According to ωB97X-D3(BJ), gaseous SnPhCl3⁻ (doublet, anion of: trichloro(phenyl)tin) has a largest angle subtended at Sn by two Cl atoms of 155 deg.